DFT results

- ZnTe (space group F-43m), Hf on Zn's site: DD-RSH-CAM double donor level (2+/1+) above Ev 1.15 eV, double donor level (2+/1+) below Ec 1.65 eV, donor level (1+/0) above Ev 1.86 eV, donor level (1+/0) below Ec 0.95 eV, acceptor level (0/1−) above Ev 2.50 eV, acceptor level (0/1−) below Ec 0.30 eV
- orthorhombic potassium cyanide (100) surface (space group Pmmn), KCN-terminated, with KCN beneath: DFT-r2SCAN surface energy per unit area 0.2 J/m^2
- KLi4NbO5 (space group P-1), Va_K, in the growth regime where the defect forms most readily: r²SCAN with HSE06 band edges (remark: further charges may be stable) defect formation energy E^f for a mid-gap Fermi level -0.30 eV
- Y2ScN3 (space group P-3m1), interstitial N: r²SCAN with HSE06 band edges number of unpaired spins in charge state +2 1, number of unpaired spins in charge state +1 2, number of unpaired spins in charge state 0 1, number of unpaired spins in charge state -1 0.00